First-principles data

* NiAl (Pm-3m), He trapped at a vacancy of Al: r²SCAN+rVV10 on rescaled r²SCAN geometries (remark: not checked against measurements; the lone vacancy reconstructs, with one Ni atom moved from its own site to a site of Al) log10 of the vacancy concentration per host atom required to trap 50% of the He at 100 °C -40.9, log10 of the vacancy concentration per host atom required to trap 50% of the He at 400 °C -22.3, log10 of the vacancy concentration per host atom required to trap 50% of the He at 800 °C -13.7
* 6-atom titanium cluster on the bare (110) surface of rutile TiO2, lowest form found, unreacted with the surface: r²SCAN+rVV10 (remark: this method missed its lab check; the intact adatom is only metastable; a larger cell may hold a lower, longer shape; rests on an intact structure that is metastable against reacting with the surface; depends on the slab's thickness) binding energy per atom relative to isolated adatoms (positive = bound) -0.61 eV, energy to remove one atom from the cluster as an isolated adatom -1.78 eV
* 4H-carborundum, H interstitial neighboring vanadium replacing Si, 4H polytype, charge -1, spin 1/2, on the hexagonal site of Si, about Cs symmetry, nucleus: H with 1 V at 1.66 Å and 2 Si at 1.86 to 1.91 Å, part of the defect, 1.66 Å from the atom with the most spin: HSE06 (remark: a mean over unlike nuclei or directions) smallest-magnitude principal value of the ¹H hyperfine tensor 2.50 MHz, ¹H A-tensor principal component of second-largest magnitude -45.0 MHz, largest-magnitude principal value of the ¹H hyperfine tensor -51.5 MHz
* Al2O3 (amorphous, 7.2 surface F per nm²), C atom (bonded to 3 H and Pt; one of 3 alike) of intact adsorbed Pt(MeCp)Me3, coverage 0.90 per nm²: r²SCAN ΔSCF on r²SCAN+rVV10 geometries (remark: not checked against measurements; one small patch, and a learned potential made the glass; the surface is metastable, as it has a lower form) core-level C 1s binding-energy shift (relative to C bonded to 3 H and Pt in gaseous Pt(MeCp)Me3) 0.75 eV, initial-state part of the C 1s shift (relative to C bonded to 3 H and Pt in gaseous Pt(MeCp)Me3) 1.44 eV, final-state (screening) part of the C 1s shift (relative to C bonded to 3 H and Pt in gaseous Pt(MeCp)Me3) -0.69 eV
* pristine monoclinic HfO2(001), etch step *HfF3 + HF(g) → *HfF3-F + H (on 1 OH), where F is shared with Hf (HF splitting its H-F bond; once the site has reacted with 3 HF), 1.06 nm² cell: r²SCAN+rVV10 (remark: the surface is metastable, as it has a lower form) zero-point vibrational energy correction to the adsorption energy before reaction 0.08 eV, difference in zero-point vibrational energy between the product and the separated reactants 0.14 eV
* 1 ML H(fcc)/Ru(0001), C atom (bonded to 3 H and N) of intact adsorbed MeNH2, coverage 0.99 per nm²: RPBE ΔSCF on r²SCAN+rVV10 geometries (remark: its lab check passed, but had no case like this) binding energy of the C 1s photoemission line (zero at the Fermi level, calibrated using one measured line) 285.92 eV
* Si(100)-(2×1) with every dimer capped by one OH and one H, the OH groups aligned on one side of the row, Si atom (in Cl4Si2; bonded to 3 Cl and Si) of the adsorbed product of the step O-H* + O-Si(SiCl3)Cl2* → (O)2Si(SiCl3)Cl* + HCl (earlier: Si2Cl6 binds at O-H and loses Cl as HCl; SiCl3 = trichlorosilyl), coverage 0.85 per nm²: PBEsol ΔSCF on r²SCAN+rVV10 geometries (remark: its lab check passed, but had no case like this; the surface is metastable, as it has a lower form; the product may have lower forms) Si 2p3/2 BE (vs. E_vac of the adsorbate-free surface, one-point calibration to experiment) 107.26 eV, Si 2p3/2 core-level shift with respect to the substrate line 3.55 eV
* dysprosium(III) oxide (Ia-3), Sr replacing Dy (Sr_Dy), on the 8a site with 6 O neighbours at a mean 2.28 Å: HSE06 Sr–O nearest-neighbour bond length for charge +1 2.39 Å, displacement of Sr from the lattice site in charge state +1 0.05 Å, Sr–O nearest-neighbour bond length for charge -1 2.43 Å, displacement of Sr from the lattice site in charge state -1 0.00 Å
* magnesia, F replacing O neighboring F replacing O (F_O–F_O), charge +1, spin 1/2, about D2h symmetry, nucleus: O with 6 Mg at 2.09 to 2.12 Å, 3.64 Å from the atom with the most spin, mean of 8 alike: r²SCAN on HSE06 geometries (remark: this charge is never the stable one; in a test radical the isotropic part was over 25% off the all-electron value) isotropic part of the ¹⁷O hyperfine tensor -15.2 MHz, anisotropic ¹⁷O hyperfine coupling constant b (A∥ = a + 2b) -0.30 MHz
* O abstraction from HCOOH* forming CHOH* and O* on Ir(211) functionalized with 1.6 acac per nm², 1.82 nm² cell, acac: acetylacetonate: harmonic transition-state theory on r²SCAN+rVV10//rev-vdW-DF2 (remark: the same calculation in rev-vdW-DF2 missed its lab check on clean surfaces' barriers; the layer has a lower arrangement that the search missed; counts from the reactant's rearranged layer; the top may be too high, as its layer is in a higher form than the reactant's; the search may have missed a lower arrangement of the layer; any barrier to entering the layer is left out) decadic logarithm of the reactive sticking coefficient at 300 °C in the absence of blocking by the layer -1.2
* SiH4(a) → SiH3(a) + H(a) on the Mo(321) surface with a preadsorbed iodine density of 6.3 atoms/nm², 1.11 nm² cell: rev-vdW-DF2 (remark: this method missed its lab check on clean surfaces' barriers; the clean surface's value is doubtful) transition-state destabilization relative to the clean surface, both energies referenced to the gas (positive = less stable) 1.14 eV
* molecular N2 trapped interstitially in an amorphous In/Ga/Zn oxide, In:Ga:Zn = 5:1:6, mean over sites beside voids: DD-PBE0 (remark: a learned potential made the glass; not checked against measurements; a lower hop is often missed; one hop doesn't show how mobile it is) minimum energy barrier for one N2 hop to another site at charge 0 1.74 eV
* the reaction Ni(iPr-dad)* → Ni* + iPr-dad* on Al-terminated Ni2Al3(10-11), iPr-dad: 1,4-diisopropyl-1,4-diazabutadiene: RPBE//rev-vdW-DF2 (remark: the barrier may be far too high, as the top wasn't joined to the reactant; no saddle, as the path falls straight to the products) barrier along the proposed path, relative to the adsorbed reactant 0.55 eV
* single lead atom on the (111) face of aluminum: transition-state theory on RPBE with r²SCAN+rVV10's prefactor (remark: the same calculation in r2SCAN+rVV10 missed its lab check on barriers; only a scale, as the barrier is under 3 kT) single-path hopping rate in the most favourable direction at 25 °C 2.4e+11 s⁻¹, single-path hopping rate in the most favourable direction at 100 °C 3.2e+11 s⁻¹, single-path hopping rate in the most favourable direction at 250 °C 4.3e+11 s⁻¹, single-path hopping rate in the most favourable direction at 400 °C 5.1e+11 s⁻¹
* beta-trisilicon tetranitride (P6_3/m), As replacing N (As_N), 6h N site, charge -2, As relaxed off the site, no free-carrier scattering, 1e20 defects/cm³, averaged over directions: HSE06 (partly with r²SCAN force constants) + T-matrix and Boltzmann transport (remark: the same calculation in r2SCAN missed its lab check on dopants that give free carriers; the defect's scattering is probably a little low; may not be converged in the phonon mesh; this method makes the pure crystal's conductivity far too high) defect-induced thermal resistivity at 300 K 11 m K/kW
* gallium(III) antimonide, B_i diffusion, path: the lowest for long-range travel, charge +1: HSE06 (remark: not checked against measurements) activation barrier for hopping 0.88 eV
* a-InGaZnO4 (cooling rate 3 K/ps), O atom (neighbours Ga at 1.81 Å (which has 4 O), In at 2.13 Å (6 O), In at 2.20 Å (5 O), In at 2.63 Å (5 O); 2.5 Å from the defect) at an O vacancy (charge 0; the missing O was bonded to 2 In and 1 Ga; nearest metals Ga at 1.5 Å, In at 1.8 Å, In at 2.4 Å, Zn at 3.2 Å and Zn at 3.2 Å): r²SCAN with half a core hole (remark: such values missed their lab check; a learned potential made the glass) change in oxygen K-edge X-ray absorption onset energy from that of the same atom without the defect -0.27 eV, O K-edge XAS centroid shift vs. the same atom in the defect-free structure -0.19 eV
* N2H4* dissociation to NH2NH* and H* on Rh(211) with 1.7 preadsorbed methylcyclopentadienyl groups per nm², 1.78 nm² cell: optB88-vdW//rev-vdW-DF2 (remark: the same calculation in rev-vdW-DF2 missed its lab check on clean surfaces' barriers; the layer has a lower arrangement that the search missed; the clean surface's cell may differ in width) transition-state destabilization relative to the clean surface, both energies referenced to the gas (positive = less stable) 0.19 eV
* gas-phase ligand exchange between RuOF4 and SiH2I2 to form RuOF3I and SiH2FI: r²SCAN-D4//ωB97X-D3(BJ) (remark: not checked against measurements) enthalpic barrier at 298 K from infinitely separated reactants along the singlet reaction path 14.3 kJ mol⁻¹
* oxygen vacancy (V_O) close to the interface of arsenic-terminated In0.5Ga0.5As(001) with Al2O3, 5.2 Å into the amorphous Al2O3 from interface 1, the upper As-terminated (001) face of In0.5Ga0.5As against Al2O3, total charge 0, reaction: the O vacancy + H2 → 2 H on its cations: HSE06 + transition-state theory with a kT/h prefactor (remark: one path at one site in one model; not checked against measurements) lg(k_f/s⁻¹), ZPE-corrected, at 125 °C 8.0, lg(k_f/s⁻¹), ZPE-corrected, at 400 °C 10.2, log10(k_rev/s⁻¹) with zero-point energy correction at 125 °C -9.9, log10(k_rev/s⁻¹) with zero-point energy correction at 400 °C -0.3
* unmodified GaN (10-10) surface, ordered monolayer of the alcohol C8H18O (R-OH → RO* + H*, R = octyl, H* on a surface anion), 3.04 molecules per nm², 1 per cell: BEEF-vdW on rev-vdW-DF2 geometries (remark: this kind of calculation missed its lab check; such changes were mostly too negative) coating-induced work function change Δφ from the vacuum level shift under flat-band conditions 0.05 eV
* gaseous La(OH)(OEt)2, name: diethoxo(hydroxo)lanthanum: r²SCAN-D4//ωB97X-D3(BJ) (remark: not checked against measurements) vertical IP 8.23 eV, adiabatic IE 7.92 eV, vertical electron affinity 0.38 eV, AEA 0.46 eV, vertical photodetachment energy of the anion 0.57 eV
* an extra N atom in amorphous Ru80P20, in one cell, at the most stable site, with nearby atoms Ru 1.91, Ru 1.91, Ru 1.95, Ru 1.99 Å away, without zero-point energy: PBEsol on rescaled r²SCAN geometries (remark: not checked against measurements; a learned potential made the glass) solution energy E_sol at the lowest-energy site (per atom, referenced to N2 gas) 0.01 eV
* Si vacancy with added 2 H near the interface of nitrided SiO2 on 4H-SiC(11-20), 2.2 Å into the 4H-SiC from interface 1: r2SCAN (remark: one site in one model; the defect moves or rebonds away from this site; includes a wider rearrangement of the stack; not checked against measurements) total binding energy with respect to 2 isolated H atoms (positive = stable), with the charge state held at +2 6.29 eV, total binding energy with respect to 2 isolated H atoms (positive = stable), with the charge state held at +1 6.51 eV, binding energy (positive if bound) relative to 2 free H atoms (Fermi level at the VBM of 4H-SiC) 6.29 eV, binding energy (positive if bound) relative to 2 free H atoms (Fermi level at mid-gap of 4H-SiC) 8.05 eV